Calculated properties

formula	symmetry	case	functional	remark	result
InGaZnO4	P2/m	Li on Zn's site next to N on O's site, Ga and Zn ordered in rows, charge +3, spin 1/2, on the O site with 2 Ga and 2 Zn at a mean 1.99 Å, about C1 symmetry, nucleus: N with 2 O at 1.32 to 1.38 Å and 1 Li at 1.86 Å, part of the defect and with the most spin	HSE	-	principal ¹⁴N hyperfine value (smallest in size) -0.17 MHz; principal ¹⁴N hyperfine value (middle in size) 1.48 MHz; principal ¹⁴N hyperfine value (largest in size) 119 MHz; core-polarization part of the isotropic ¹⁴N hyperfine coupling -38.4 MHz
pyridine adsorbed on amorphous HfO2 with 6.7 F per nm²	-	coverage 0.84 per nm², intact	rev-vdW-DF2//r2SCAN+rVV10	not checked against measurements; one small patch, and a learned potential made the glass; the surface is metastable, as it has a lower form	adsorption energy (negative if bound) -1.48 eV
amorphous SiO2 surface carrying 4.1 × 10¹⁴ OH/cm²	-	band of the symmetric Si-O stretch of O bonded to C and Si (mixed with the skeletal bend at Si bonded to C and three O; one mode per cell) at the reacting site after the step O-H* + SiPh(OMe)3 → O-SiPh(OMe)2* + MeOH, cell area 1.5 nm²	r2SCAN+rVV10	one small patch, and a learned potential made the glass; the product may have lower forms	mean length of the stretching bonds 1.645 Å; Cartesian force constant between the bond's two atoms (along the bond) 23.2 eV/Å²; share of the named motion in the band 38 %